According to DFT (PBE), Ga3AlO6 [Cm] (+0.75% uniaxial strain along [001]) has a largest Ga–ligand distance in the first coordination shell of 2.128 Å and a mean transverse normal strain of -0.227 %.
At the DFT (PBEsol) level, InGaSeTe [Ima2, #46] (+2% equibiaxial strain in (001)) shows a largest Ga–ligand distance in the first coordination shell of 2.659 Å and a strain along the (001) plane normal of -1.416 %.
At the DFT (PBE) level, In3GaP2As2 [Cm] (-1% biaxial strain in the (001) plane) shows a largest Ga–ligand distance in the first coordination shell of 2.479 Å and a strain along the (001) plane normal of 0.825 %.
According to PBE+D3(BJ), SbGaSe2Te [Pm, #6] (ε_[100] = +1.5%, uniaxial) has a largest Ga–ligand distance in the first coordination shell of 3.126 Å and a mean transverse normal strain of -0.439 %.